Simulation summary

Task: estimate the rev-vdW-DF2 result for an ordered monolayer of the carboxylic acid C5H10O2 (R-COOH → RCOO* + ½ H2, R = butyl) on bare Nb(110) (5.21 molecules per nm², 2 per cell) (remark: not checked against measurements; a carboxylate has bent over, and binds through its carbon too).
Answer: ΔE$_{rxn}$ per molecule (vs uncoated surface + gas, negative if favourable) -3.28 eV and SAM formation energy per area vs the unfunctionalized surface and gas-phase precursor (favorable when negative) -17.1 eV/nm²

Q: What does r²SCAN give for an O-site vacancy neighboring Y substituting for Zr ($\mathrm{V_{O}}$–$\mathrm{Y_{Zr}}$) in m-ZrO$_2$ (charge -1, on the O site with 3 Zr at 2.05 to 2.16 Å, atom: O with 2 Zr at 2.00 to 2.11 Å and 1 Y at 2.16 Å, 2.2 Å from the defect) (remark: the vacancy's electrons may be shared out unevenly)?
A: The ground-state Bader charge of O is -1.33 e and the change in O Bader charge relative to the perfect crystal is -0.03 e.

Q: What does RPBE//r²SCAN+rVV10 give for the reaction H2O → OH* + H* (dissociative adsorption) on bare Pt(111) surface (1.07 nm² slab cell) (remark: not checked against measurements; its electronic state is in doubt)?
A: The adsorption energy prior to reaction, negative for binding is 0.05 eV, the E$_{rxn}$ (product vs. separated reactants) is 0.83 eV and the energy of the product at the best site found, relative to the separated reactants is 0.94 eV.

Q: What does transition-state theory on r²SCAN+rVV10 give for the reaction Si-H* + Co(iPr-amd)2 → Si-Co(iPr-amd)* + HiPr-amd (ligand exchange on a hydrogen-ended surface; iPr-amd = N,N'-diisopropylacetamidinato) on dimerized Si(100)-(2×1), θ(H) = 1 ML, one H on every dimer atom (1.18 nm² slab cell) (remark: not checked against measurements; crowded by its periodic images; the products lie above the transition state)?
A: The log10 k$_{ads}$→TS (k in s⁻¹) at 100 °C is 5.4, the log10 k$_{ads}$→TS (k in s⁻¹) at 200 °C is 7.1, the log10 k$_{ads}$→TS (k in s⁻¹) at 300 °C is 8.1 and the log10 k$_{ads}$→TS (k in s⁻¹) at 400 °C is 8.9.